{"formula": "LiMg3BiTe2", "sg": "Pmn21", "xc": "r2SCAN+rVV10", "crystallographic density Dx [g/cm³]": 4.28, "energy relative to competing phases [meV/atom]": 21, "cohesive energy [eV per atom]": 2.88}